Relaxed structures from a DFT study of interstitial F at the 1/2⟨111⟩ edge dislocation in Nb (Im-3m)

They can include metastable forms and reference structures, such as a clean host or a free molecule. Learned potentials proposed many of the starting structures, and made any amorphous part.

The defect in the dipole's cell (FNb414), relaxed in PBEsol with the first 234 atoms held:
415
Lattice="32.6508 0 0 0.5205 27.8185 -2.6723 0 0 8.0168" pbc="T T T"
Nb 3.41 17.716 -1.375
Nb 6.192 17.789 -1.361
Nb 11.879 22.409 -1.353
Nb 11.954 26.943 -1.353
Nb 9.033 27.004 -1.351
Nb 8.995 17.804 -1.336
Nb 11.789 17.762 -1.32
Nb 3.279 22.367 -1.34
Nb 6.155 22.422 -1.344
Nb 9.017 22.437 -1.348
Nb 3.171 26.859 -1.346
Nb 6.121 26.969 -1.348
Nb 3.302 5.685 -0.053
Nb 6.39 5.885 -0.086
Nb 0.581 1.146 -0.026
Nb 3.584 1.307 -0.032
Nb 12.477 1.31 0.004
Nb 6.557 1.438 -0.029
Nb 9.505 1.443 -0.002
Nb 21.5 5.403 -0.008
Nb 24.36 5.384 -0.013
Nb 27.224 5.407 -0.016
Nb 18.624 5.462 0.002
Nb 30.104 5.469 -0.021
Nb 0.351 5.561 -0.037
Nb 15.724 5.557 0.021
Nb 12.765 5.692 0.037
Nb 21.573 10.046 -0.038
Nb 24.371 10.016 -0.019
Nb 27.172 10.042 0.006
Nb 18.805 10.137 -0.041
Nb 29.946 10.129 0.016
Nb 16.091 10.279 -0.03
Nb 32.67 10.267 0.012
Nb 2.693 10.448 0
Nb 13.425 10.468 -0.014
Nb 5.356 10.669 -0.003
Nb 10.761 10.688 -0.009
Nb 8.059 10.792 -0.005
Nb 2.559 15.285 -0.034
Nb 13.566 15.306 0.016
Nb 5.293 15.411 -0.029
Nb 10.831 15.423 0.014
Nb 8.061 15.461 -0.008
Nb 2.405 20.04 -0.023
Nb 5.227 20.105 -0.019
Nb 8.063 20.132 -0.009
Nb 10.899 20.116 -0.001
Nb 2.25 24.59 0.007
Nb 5.172 24.683 -0.001
Nb 8.065 24.728 -0.011
Nb 10.952 24.707 -0.021
Nb 9.659 5.895 0.06
Nb 4.67 8.166 1.25
Nb 7.227 8.385 1.241
Nb 32.135 3.3 1.299
Nb 2.482 3.455 1.286
Nb 5.515 3.633 1.29
Nb 8.533 3.694 1.328
Nb 20.587 7.726 1.312
Nb 23.418 7.691 1.316
Nb 26.255 7.699 1.328
Nb 29.085 7.746 1.334
Nb 17.778 7.8 1.318
Nb 31.895 7.833 1.331
Nb 15.009 7.916 1.344
Nb 2.006 7.959 1.305
Nb 31.684 12.628 1.341
Nb 1.711 12.812 1.332
Nb 15.299 12.77 1.318
Nb 4.395 12.996 1.317
Nb 12.624 12.958 1.338
Nb 7.131 13.103 1.322
Nb 9.905 13.091 1.343
Nb 1.579 17.634 1.296
Nb 4.333 17.747 1.3
Nb 7.125 17.8 1.319
Nb 9.928 17.796 1.343
Nb 4.239 22.39 1.33
Nb 7.11 22.431 1.327
Nb 9.97 22.432 1.323
Nb 1.178 26.762 1.334
Nb 4.16 26.903 1.324
Nb 12.938 26.906 1.319
Nb 7.095 26.991 1.324
Nb 10.002 26.994 1.32
Nb 14.587 3.4 1.363
Nb 11.556 3.588 1.361
Nb 12.324 8.103 1.392
Nb 9.76 8.363 1.449
Nb 12.713 17.734 1.354
Nb 1.583 1.199 2.643
Nb 4.579 1.356 2.639
Nb 7.54 1.46 2.65
Nb 31.067 5.497 2.647
Nb 1.327 5.598 2.631
Nb 4.307 5.744 2.611
Nb 7.445 5.911 2.619
Nb 22.504 10.029 2.639
Nb 19.723 10.1 2.63
Nb 16.988 10.227 2.637
Nb 0.761 15.171 2.644
Nb 3.465 15.334 2.638
Nb 6.213 15.436 2.649
Nb 3.344 20.066 2.65
Nb 11.918 24.685 2.648
Nb 13.477 1.254 2.675
Nb 10.491 1.409 2.674
Nb 19.585 5.438 2.669
Nb 22.454 5.392 2.662
Nb 25.314 5.388 2.658
Nb 28.182 5.424 2.655
Nb 16.697 5.521 2.687
Nb 13.761 5.641 2.702
Nb 10.708 5.841 2.738
Nb 25.306 10.019 2.662
Nb 28.101 10.064 2.683
Nb 30.86 10.171 2.688
Nb 0.913 10.322 2.68
Nb 14.311 10.4 2.653
Nb 3.578 10.52 2.668
Nb 11.655 10.622 2.663
Nb 6.257 10.727 2.669
Nb 8.96 10.781 2.669
Nb 11.748 15.392 2.689
Nb 8.987 15.458 2.673
Nb 6.172 20.118 2.656
Nb 9.008 20.131 2.667
Nb 11.842 20.102 2.672
Nb 3.228 24.626 2.676
Nb 6.139 24.705 2.668
Nb 9.026 24.729 2.659
Nb 5.519 8.267 3.889
Nb 30.165 3.218 3.98
Nb 0.478 3.348 3.967
Nb 15.587 3.345 4.031
Nb 3.492 3.516 3.958
Nb 12.568 3.525 4.036
Nb 6.523 3.672 3.973
Nb 9.539 3.677 4.014
Nb 21.529 7.71 3.985
Nb 24.364 7.689 3.992
Nb 27.2 7.711 4.003
Nb 18.711 7.77 3.987
Nb 30.025 7.771 4.008
Nb 0.172 7.871 3.996
Nb 15.926 7.873 4.006
Nb 2.905 8.016 3.965
Nb 13.208 8.029 4.043
Nb 8.07 8.384 3.988
Nb 16.19 12.708 3.986
Nb 32.579 12.689 4.011
Nb 2.602 12.876 4
Nb 13.518 12.897 4.004
Nb 5.299 13.046 3.986
Nb 8.057 13.111 4.001
Nb 10.819 13.059 4.019
Nb 2.492 17.678 3.969
Nb 5.261 17.772 3.977
Nb 8.06 17.805 4
Nb 10.86 17.782 4.021
Nb 2.317 22.342 4.008
Nb 5.198 22.408 4.001
Nb 8.063 22.436 3.999
Nb 10.923 22.423 3.994
Nb 2.176 26.812 4.002
Nb 5.144 26.94 3.997
Nb 8.065 27.003 3.995
Nb 10.976 26.972 3.992
Nb 10.613 8.295 4.126
Nb 32.231 1.093 5.322
Nb 2.585 1.254 5.315
Nb 5.571 1.402 5.312
Nb 11.483 1.362 5.349
Nb 8.523 1.462 5.334
Nb 20.543 5.418 5.339
Nb 23.407 5.386 5.333
Nb 26.268 5.395 5.329
Nb 29.142 5.445 5.326
Nb 32.032 5.528 5.313
Nb 2.31 5.639 5.299
Nb 5.342 5.82 5.266
Nb 23.437 10.02 5.318
Nb 26.24 10.027 5.343
Nb 20.645 10.069 5.304
Nb 17.893 10.18 5.306
Nb 15.199 10.337 5.321
Nb 1.804 10.383 5.349
Nb 12.541 10.544 5.335
Nb 4.464 10.599 5.34
Nb 9.86 10.743 5.339
Nb 7.158 10.771 5.339
Nb 1.658 15.23 5.313
Nb 4.376 15.377 5.312
Nb 7.136 15.454 5.328
Nb 4.285 20.088 5.324
Nb 7.117 20.128 5.332
Nb 9.954 20.126 5.343
Nb 4.203 24.656 5.346
Nb 7.102 24.72 5.337
Nb 9.988 24.722 5.328
Nb 17.661 5.49 5.352
Nb 14.746 5.596 5.37
Nb 11.752 5.76 5.393
Nb 8.58 5.912 5.356
Nb 29.026 10.093 5.359
Nb 31.768 10.217 5.36
Nb 9.91 15.445 5.353
Nb 12.66 15.353 5.362
Nb 31.147 3.257 6.648
Nb 1.477 3.4 6.634
Nb 4.504 3.579 6.631
Nb 3.794 8.084 6.621
Nb 6.368 8.347 6.551
Nb 13.58 3.459 6.709
Nb 10.547 3.64 6.699
Nb 7.53 3.692 6.659
Nb 19.647 7.746 6.658
Nb 22.473 7.699 6.658
Nb 25.31 7.691 6.669
Nb 28.143 7.726 6.677
Nb 16.848 7.834 6.669
Nb 30.961 7.8 6.679
Nb 1.093 7.912 6.66
Nb 14.101 7.968 6.701
Nb 8.903 8.386 6.742
Nb 30.786 12.571 6.689
Nb 0.82 12.751 6.68
Nb 14.409 12.833 6.669
Nb 3.497 12.938 6.667
Nb 11.725 13.014 6.689
Nb 6.211 13.083 6.66
Nb 8.982 13.107 6.681
Nb 11.458 8.194 6.768
Nb 25.282 17.026 -1.38
Nb 27.984 17.194 -1.384
Nb 30.646 17.408 -1.385
Nb 0.676 17.582 -1.382
Nb 27.153 21.982 -1.357
Nb 30.158 22.169 -1.355
Nb 22.586 17.093 -1.347
Nb 19.913 17.313 -1.327
Nb 17.246 17.501 -1.317
Nb 14.543 17.653 -1.313
Nb 23.794 21.915 -1.329
Nb 20.56 22.097 -1.328
Nb 17.608 22.24 -1.339
Nb 14.74 22.341 -1.344
Nb 33.053 22.282 -1.342
Nb 23.891 26.362 -1.342
Nb 26.842 26.407 -1.339
Nb 20.915 26.485 -1.339
Nb 29.829 26.558 -1.335
Nb 17.91 26.657 -1.347
Nb 32.834 26.717 -1.337
Nb 14.914 26.818 -1.349
Nb 24.412 19.393 -0.06
Nb 21.861 19.589 -0.086
Nb 24.353 0.812 -0.004
Nb 21.44 0.859 -0.003
Nb 27.266 0.871 -0.015
Nb 18.481 0.987 0.003
Nb 30.231 0.997 -0.017
Nb 15.48 1.149 0.004
Nb 24.37 14.695 -0.026
Nb 21.62 14.774 -0.031
Nb 27.137 14.754 -0.01
Nb 18.931 14.948 -0.011
Nb 29.843 14.919 -0.024
Nb 16.258 15.134 0.005
Nb 32.518 15.107 -0.029
Nb 26.968 19.521 0.024
Nb 19.225 19.817 0.002
Nb 29.569 19.772 -0.03
Nb 32.276 19.927 -0.029
Nb 16.49 19.952 0.014
Nb 13.71 20.057 0.011
Nb 25.92 24.136 -0.02
Nb 22.853 24.183 -0.022
Nb 19.788 24.334 -0.004
Nb 28.953 24.307 -0.004
Nb 16.79 24.512 -0.018
Nb 31.945 24.469 0.009
Nb 13.851 24.63 -0.019
Nb 25.371 21.865 1.209
Nb 20.504 3.146 1.342
Nb 23.397 3.097 1.33
Nb 26.278 3.11 1.318
Nb 29.185 3.184 1.31
Nb 20.688 12.44 1.296
Nb 23.444 12.359 1.307
Nb 26.222 12.371 1.33
Nb 28.976 12.468 1.344
Nb 17.976 12.588 1.304
Nb 23.472 17.034 1.318
Nb 26.192 17.058 1.286
Nb 20.796 17.235 1.339
Nb 28.879 17.267 1.293
Nb 18.138 17.441 1.349
Nb 31.535 17.469 1.289
Nb 21.487 22.038 1.302
Nb 28.227 22.056 1.316
Nb 18.583 22.193 1.325
Nb 31.114 22.211 1.325
Nb 1.357 22.312 1.331
Nb 15.705 22.313 1.332
Nb 12.83 22.391 1.325
Nb 21.932 26.423 1.335
Nb 24.871 26.361 1.347
Nb 27.83 26.45 1.34
Nb 18.923 26.595 1.324
Nb 30.83 26.614 1.339
Nb 15.911 26.766 1.324
Nb 17.572 3.252 1.351
Nb 15.45 17.607 1.359
F 23.445 21.88 2.327
Nb 22.528 14.728 2.642
Nb 30.734 14.984 2.646
Nb 22.697 19.45 2.567
Nb 30.45 19.834 2.646
Nb 0.548 19.972 2.643
Nb 22.414 0.832 2.67
Nb 25.319 0.815 2.668
Nb 19.472 0.939 2.675
Nb 28.247 0.905 2.66
Nb 31.229 1.046 2.654
Nb 16.481 1.091 2.678
Nb 25.303 14.696 2.652
Nb 28.048 14.8 2.659
Nb 19.819 14.881 2.656
Nb 17.15 15.071 2.673
Nb 14.467 15.251 2.685
Nb 25.268 19.34 2.675
Nb 27.79 19.641 2.671
Nb 20.116 19.747 2.661
Nb 17.412 19.91 2.681
Nb 14.642 20.026 2.686
Nb 23.86 24.127 2.679
Nb 26.903 24.155 2.686
Nb 20.793 24.276 2.673
Nb 29.949 24.367 2.686
Nb 17.787 24.459 2.654
Nb 32.938 24.511 2.679
Nb 14.829 24.595 2.655
Nb 21.472 3.123 4.008
Nb 24.357 3.094 3.998
Nb 27.244 3.131 3.985
Nb 18.556 3.208 4.019
Nb 21.603 12.404 3.971
Nb 24.373 12.351 3.985
Nb 27.145 12.396 4.009
Nb 18.875 12.532 3.973
Nb 29.884 12.516 4.017
Nb 24.381 17.012 3.972
Nb 27.098 17.116 3.96
Nb 21.681 17.152 4.003
Nb 29.757 17.342 3.963
Nb 19.02 17.37 4.018
Nb 32.425 17.53 3.961
Nb 16.351 17.553 4.029
Nb 13.63 17.695 4.03
Nb 19.554 22.148 4.025
Nb 29.173 22.12 4.015
Nb 32.087 22.247 4.004
Nb 16.664 22.278 4.01
Nb 13.788 22.367 3.999
Nb 22.905 26.404 3.997
Nb 25.831 26.365 4.003
Nb 19.918 26.544 3.998
Nb 28.817 26.496 4.008
Nb 16.91 26.714 3.995
Nb 31.83 26.664 4.008
Nb 13.921 26.866 3.994
Nb 26.179 21.895 4.058
Nb 22.475 21.958 4.242
Nb 23.552 19.436 5.231
Nb 23.384 0.825 5.341
Nb 26.29 0.84 5.334
Nb 20.459 0.895 5.341
Nb 29.236 0.948 5.33
Nb 17.482 1.036 5.348
Nb 14.477 1.202 5.349
Nb 23.453 14.705 5.314
Nb 26.223 14.717 5.333
Nb 20.719 14.827 5.321
Nb 28.943 14.861 5.327
Nb 18.039 15.008 5.342
Nb 31.626 15.045 5.317
Nb 20.973 19.647 5.312
Nb 28.669 19.709 5.323
Nb 31.363 19.882 5.313
Nb 1.478 20.006 5.316
Nb 12.775 20.079 5.349
Nb 24.865 24.102 5.323
Nb 27.936 24.234 5.344
Nb 18.776 24.407 5.335
Nb 15.807 24.557 5.326
Nb 12.881 24.662 5.322
Nb 15.365 15.193 5.355
Nb 26.095 19.443 5.382
Nb 18.314 19.864 5.352
Nb 15.567 19.989 5.358
Nb 21.806 24.232 5.367
Nb 30.962 24.42 5.354
Nb 1.277 24.556 5.35
Nb 22.523 12.377 6.646
Nb 19.779 12.484 6.642
Nb 22.434 3.105 6.679
Nb 25.316 3.099 6.667
Nb 19.531 3.177 6.69
Nb 28.212 3.153 6.656
Nb 16.582 3.299 6.699
Nb 25.299 12.357 6.667
Nb 28.062 12.428 6.686
Nb 17.081 12.647 6.654

The defect in the dipole's cell (FNb414), relaxed in PBEsol with the first 232 atoms held:
415
Lattice="32.6508 0 0 0.5205 27.8185 -2.6723 0 0 8.0168" pbc="T T T"
Nb 3.41 17.716 -1.375
Nb 6.192 17.789 -1.361
Nb 11.879 22.409 -1.353
Nb 11.954 26.943 -1.353
Nb 9.033 27.004 -1.351
Nb 8.995 17.804 -1.336
Nb 11.789 17.762 -1.32
Nb 3.279 22.367 -1.34
Nb 6.155 22.422 -1.344
Nb 9.017 22.437 -1.348
Nb 3.171 26.859 -1.346
Nb 6.121 26.969 -1.348
Nb 3.302 5.685 -0.053
Nb 6.39 5.885 -0.086
Nb 0.581 1.146 -0.026
Nb 3.584 1.307 -0.032
Nb 12.477 1.31 0.004
Nb 6.557 1.438 -0.029
Nb 9.505 1.443 -0.002
Nb 21.5 5.403 -0.008
Nb 27.224 5.407 -0.016
Nb 18.624 5.462 0.002
Nb 30.104 5.469 -0.021
Nb 0.351 5.561 -0.037
Nb 15.724 5.557 0.021
Nb 12.765 5.692 0.037
Nb 21.573 10.046 -0.038
Nb 24.371 10.016 -0.019
Nb 27.172 10.042 0.006
Nb 18.805 10.137 -0.041
Nb 29.946 10.129 0.016
Nb 16.091 10.279 -0.03
Nb 32.67 10.267 0.012
Nb 2.693 10.448 0
Nb 13.425 10.468 -0.014
Nb 5.356 10.669 -0.003
Nb 10.761 10.688 -0.009
Nb 8.059 10.792 -0.005
Nb 2.559 15.285 -0.034
Nb 13.566 15.306 0.016
Nb 5.293 15.411 -0.029
Nb 10.831 15.423 0.014
Nb 8.061 15.461 -0.008
Nb 5.227 20.105 -0.019
Nb 8.063 20.132 -0.009
Nb 10.899 20.116 -0.001
Nb 5.172 24.683 -0.001
Nb 8.065 24.728 -0.011
Nb 10.952 24.707 -0.021
Nb 9.659 5.895 0.06
Nb 4.67 8.166 1.25
Nb 7.227 8.385 1.241
Nb 32.135 3.3 1.299
Nb 2.482 3.455 1.286
Nb 5.515 3.633 1.29
Nb 8.533 3.694 1.328
Nb 20.587 7.726 1.312
Nb 23.418 7.691 1.316
Nb 26.255 7.699 1.328
Nb 29.085 7.746 1.334
Nb 17.778 7.8 1.318
Nb 31.895 7.833 1.331
Nb 15.009 7.916 1.344
Nb 2.006 7.959 1.305
Nb 31.684 12.628 1.341
Nb 1.711 12.812 1.332
Nb 15.299 12.77 1.318
Nb 4.395 12.996 1.317
Nb 12.624 12.958 1.338
Nb 7.131 13.103 1.322
Nb 9.905 13.091 1.343
Nb 4.333 17.747 1.3
Nb 7.125 17.8 1.319
Nb 9.928 17.796 1.343
Nb 4.239 22.39 1.33
Nb 7.11 22.431 1.327
Nb 9.97 22.432 1.323
Nb 12.837 22.391 1.317
Nb 4.16 26.903 1.324
Nb 12.938 26.906 1.319
Nb 7.095 26.991 1.324
Nb 10.002 26.994 1.32
Nb 14.587 3.4 1.363
Nb 11.556 3.588 1.361
Nb 12.324 8.103 1.392
Nb 9.76 8.363 1.449
Nb 12.713 17.734 1.354
Nb 1.583 1.199 2.643
Nb 4.579 1.356 2.639
Nb 7.54 1.46 2.65
Nb 31.067 5.497 2.647
Nb 1.327 5.598 2.631
Nb 4.307 5.744 2.611
Nb 7.445 5.911 2.619
Nb 22.504 10.029 2.639
Nb 19.723 10.1 2.63
Nb 16.988 10.227 2.637
Nb 0.761 15.171 2.644
Nb 3.465 15.334 2.638
Nb 6.213 15.436 2.649
Nb 3.344 20.066 2.65
Nb 11.918 24.685 2.648
Nb 13.477 1.254 2.675
Nb 10.491 1.409 2.674
Nb 19.585 5.438 2.669
Nb 28.182 5.424 2.655
Nb 16.697 5.521 2.687
Nb 13.761 5.641 2.702
Nb 10.708 5.841 2.738
Nb 25.306 10.019 2.662
Nb 28.101 10.064 2.683
Nb 30.86 10.171 2.688
Nb 0.913 10.322 2.68
Nb 14.311 10.4 2.653
Nb 3.578 10.52 2.668
Nb 11.655 10.622 2.663
Nb 6.257 10.727 2.669
Nb 8.96 10.781 2.669
Nb 14.467 15.253 2.684
Nb 11.748 15.392 2.689
Nb 8.987 15.458 2.673
Nb 6.172 20.118 2.656
Nb 9.008 20.131 2.667
Nb 11.842 20.102 2.672
Nb 3.228 24.626 2.676
Nb 6.139 24.705 2.668
Nb 9.026 24.729 2.659
Nb 5.519 8.267 3.889
Nb 0.478 3.348 3.967
Nb 15.587 3.345 4.031
Nb 3.492 3.516 3.958
Nb 12.568 3.525 4.036
Nb 6.523 3.672 3.973
Nb 9.539 3.677 4.014
Nb 21.529 7.71 3.985
Nb 24.364 7.689 3.992
Nb 27.2 7.711 4.003
Nb 18.711 7.77 3.987
Nb 30.025 7.771 4.008
Nb 0.172 7.871 3.996
Nb 15.926 7.873 4.006
Nb 2.905 8.016 3.965
Nb 13.208 8.029 4.043
Nb 8.07 8.384 3.988
Nb 16.19 12.708 3.986
Nb 32.579 12.689 4.011
Nb 2.602 12.876 4
Nb 13.518 12.897 4.004
Nb 5.299 13.046 3.986
Nb 8.057 13.111 4.001
Nb 10.819 13.059 4.019
Nb 2.492 17.678 3.969
Nb 13.632 17.699 4.026
Nb 5.261 17.772 3.977
Nb 8.06 17.805 4
Nb 10.86 17.782 4.021
Nb 5.198 22.408 4.001
Nb 8.063 22.436 3.999
Nb 10.923 22.423 3.994
Nb 2.176 26.812 4.002
Nb 5.144 26.94 3.997
Nb 13.928 26.86 3.991
Nb 8.065 27.003 3.995
Nb 10.976 26.972 3.992
Nb 10.613 8.295 4.126
Nb 14.479 1.197 5.348
Nb 2.585 1.254 5.315
Nb 5.571 1.402 5.312
Nb 11.483 1.362 5.349
Nb 8.523 1.462 5.334
Nb 20.543 5.418 5.339
Nb 26.268 5.395 5.329
Nb 29.142 5.445 5.326
Nb 32.032 5.528 5.313
Nb 2.31 5.639 5.299
Nb 5.342 5.82 5.266
Nb 23.437 10.02 5.318
Nb 26.24 10.027 5.343
Nb 20.645 10.069 5.304
Nb 17.893 10.18 5.306
Nb 15.199 10.337 5.321
Nb 1.804 10.383 5.349
Nb 12.541 10.544 5.335
Nb 4.464 10.599 5.34
Nb 9.86 10.743 5.339
Nb 7.158 10.771 5.339
Nb 1.658 15.23 5.313
Nb 4.376 15.377 5.312
Nb 7.136 15.454 5.328
Nb 4.285 20.088 5.324
Nb 7.117 20.128 5.332
Nb 9.954 20.126 5.343
Nb 12.782 20.083 5.344
Nb 4.203 24.656 5.346
Nb 7.102 24.72 5.337
Nb 9.988 24.722 5.328
Nb 12.888 24.658 5.317
Nb 17.661 5.49 5.352
Nb 14.746 5.596 5.37
Nb 11.752 5.76 5.393
Nb 8.58 5.912 5.356
Nb 29.026 10.093 5.359
Nb 31.768 10.217 5.36
Nb 9.91 15.445 5.353
Nb 12.66 15.353 5.362
Nb 31.147 3.257 6.648
Nb 1.477 3.4 6.634
Nb 4.504 3.579 6.631
Nb 3.794 8.084 6.621
Nb 6.368 8.347 6.551
Nb 16.581 3.294 6.699
Nb 13.58 3.459 6.709
Nb 10.547 3.64 6.699
Nb 7.53 3.692 6.659
Nb 19.647 7.746 6.658
Nb 22.473 7.699 6.658
Nb 25.31 7.691 6.669
Nb 28.143 7.726 6.677
Nb 16.848 7.834 6.669
Nb 30.961 7.8 6.679
Nb 1.093 7.912 6.66
Nb 14.101 7.968 6.701
Nb 8.903 8.386 6.742
Nb 17.082 12.647 6.652
Nb 30.786 12.571 6.689
Nb 0.82 12.751 6.68
Nb 14.409 12.833 6.669
Nb 3.497 12.938 6.667
Nb 11.725 13.014 6.689
Nb 6.211 13.083 6.66
Nb 8.982 13.107 6.681
Nb 11.458 8.194 6.768
Nb 25.281 17.04 -1.371
Nb 27.969 17.222 -1.386
Nb 30.633 17.418 -1.386
Nb 0.671 17.582 -1.385
Nb 23.806 21.906 -1.384
Nb 27.189 22.013 -1.355
Nb 30.175 22.168 -1.353
Nb 14.747 22.345 -1.35
Nb 14.92 26.814 -1.352
Nb 22.58 17.073 -1.331
Nb 19.897 17.292 -1.324
Nb 17.235 17.495 -1.315
Nb 14.54 17.654 -1.315
Nb 20.586 22.08 -1.325
Nb 17.626 22.241 -1.337
Nb 33.059 22.277 -1.348
Nb 23.895 26.365 -1.342
Nb 26.856 26.427 -1.342
Nb 20.927 26.472 -1.34
Nb 17.924 26.647 -1.348
Nb 29.845 26.567 -1.337
Nb 32.841 26.719 -1.341
Nb 21.827 19.551 -0.069
Nb 21.44 0.849 -0.004
Nb 24.354 0.822 -0.004
Nb 27.274 0.883 -0.012
Nb 18.485 0.976 0.004
Nb 30.237 1.001 -0.017
Nb 15.483 1.143 0.004
Nb 24.359 5.386 -0.013
Nb 24.38 14.689 -0.019
Nb 21.622 14.763 -0.03
Nb 27.139 14.765 -0.011
Nb 18.926 14.938 -0.012
Nb 29.837 14.926 -0.026
Nb 16.253 15.13 0.004
Nb 32.513 15.11 -0.03
Nb 24.379 19.403 -0.003
Nb 26.938 19.541 0.018
Nb 19.209 19.798 0.002
Nb 29.551 19.783 -0.034
Nb 32.275 19.923 -0.034
Nb 2.41 20.033 -0.028
Nb 16.487 19.953 0.01
Nb 13.71 20.059 0.006
Nb 22.888 24.13 0.006
Nb 25.94 24.177 -0.031
Nb 19.814 24.32 -0.009
Nb 28.974 24.318 -0.007
Nb 16.801 24.507 -0.023
Nb 31.96 24.471 0.003
Nb 2.258 24.593 0.002
Nb 13.855 24.631 -0.025
Nb 25.256 21.882 1.052
Nb 20.502 3.142 1.343
Nb 23.392 3.099 1.328
Nb 26.278 3.116 1.319
Nb 29.187 3.189 1.312
Nb 20.69 12.436 1.295
Nb 23.451 12.355 1.31
Nb 26.229 12.371 1.331
Nb 28.977 12.471 1.342
Nb 17.975 12.584 1.302
Nb 23.472 17.015 1.331
Nb 26.183 17.073 1.299
Nb 20.779 17.204 1.344
Nb 28.863 17.28 1.292
Nb 31.526 17.473 1.287
Nb 1.578 17.631 1.292
Nb 21.554 21.987 1.278
Nb 28.21 22.071 1.301
Nb 18.606 22.192 1.317
Nb 31.125 22.207 1.315
Nb 1.363 22.308 1.325
Nb 15.71 22.315 1.323
Nb 21.945 26.413 1.336
Nb 24.877 26.385 1.337
Nb 27.848 26.473 1.339
Nb 18.94 26.581 1.326
Nb 30.843 26.62 1.335
Nb 1.187 26.769 1.33
Nb 15.922 26.76 1.322
Nb 17.572 3.247 1.351
Nb 18.125 17.429 1.351
Nb 15.447 17.607 1.359
Nb 22.532 14.715 2.645
Nb 30.729 14.989 2.644
Nb 22.643 19.403 2.597
Nb 30.436 19.837 2.639
Nb 0.545 19.966 2.637
Nb 20.849 24.235 2.649
Nb 17.807 24.455 2.645
Nb 14.836 24.592 2.648
Nb 22.412 0.83 2.669
Nb 25.321 0.829 2.668
Nb 19.477 0.93 2.678
Nb 28.256 0.917 2.659
Nb 16.486 1.086 2.678
Nb 31.235 1.052 2.654
Nb 22.451 5.393 2.662
Nb 25.312 5.39 2.658
Nb 25.311 14.695 2.658
Nb 28.048 14.809 2.656
Nb 19.815 14.871 2.653
Nb 17.144 15.066 2.672
Nb 25.218 19.344 2.706
Nb 20.096 19.731 2.661
Nb 27.761 19.655 2.664
Nb 17.406 19.91 2.677
Nb 14.642 20.033 2.68
Nb 23.896 24.146 2.656
Nb 26.962 24.205 2.656
Nb 29.967 24.372 2.676
Nb 32.944 24.512 2.672
F 24.285 21.935 2.952
Nb 21.467 3.121 4.01
Nb 24.353 3.097 3.997
Nb 27.244 3.136 3.988
Nb 18.555 3.205 4.021
Nb 30.165 3.223 3.981
Nb 21.607 12.401 3.971
Nb 24.38 12.351 3.988
Nb 27.151 12.399 4.009
Nb 18.875 12.529 3.971
Nb 29.884 12.52 4.016
Nb 24.379 17.002 3.986
Nb 21.667 17.126 4.019
Nb 27.084 17.148 3.966
Nb 19.004 17.359 4.021
Nb 29.745 17.356 3.963
Nb 32.42 17.533 3.96
Nb 16.344 17.552 4.03
Nb 26.251 21.959 4.014
Nb 19.554 22.137 4.013
Nb 29.188 22.123 3.999
Nb 32.09 22.244 3.993
Nb 2.323 22.339 3.999
Nb 16.677 22.282 4
Nb 13.793 22.37 3.993
Nb 22.909 26.399 3.994
Nb 25.844 26.383 4.002
Nb 19.932 26.525 3.997
Nb 28.837 26.514 4.012
Nb 16.922 26.706 3.992
Nb 31.842 26.669 4.004
Nb 22.411 21.93 4.117
Nb 23.384 0.83 5.343
Nb 20.46 0.887 5.346
Nb 26.296 0.852 5.339
Nb 17.487 1.028 5.349
Nb 29.245 0.957 5.331
Nb 32.235 1.1 5.321
Nb 23.406 5.387 5.332
Nb 23.463 14.701 5.322
Nb 26.231 14.726 5.335
Nb 20.716 14.816 5.32
Nb 28.94 14.873 5.324
Nb 18.032 15.003 5.341
Nb 31.62 15.051 5.316
Nb 23.505 19.387 5.29
Nb 20.949 19.637 5.317
Nb 28.644 19.732 5.315
Nb 31.354 19.885 5.306
Nb 1.476 20.003 5.311
Nb 27.954 24.248 5.337
Nb 18.8 24.396 5.332
Nb 30.97 24.423 5.348
Nb 1.281 24.553 5.344
Nb 15.821 24.554 5.319
Nb 15.36 15.192 5.353
Nb 26.043 19.511 5.387
Nb 18.304 19.859 5.353
Nb 15.568 19.996 5.354
Nb 21.833 24.2 5.354
Nb 24.898 24.157 5.354
Nb 22.527 12.375 6.647
Nb 19.781 12.481 6.64
Nb 22.43 3.106 6.679
Nb 25.314 3.103 6.668
Nb 19.529 3.173 6.691
Nb 28.212 3.157 6.658
Nb 25.305 12.358 6.669
Nb 28.065 12.432 6.685
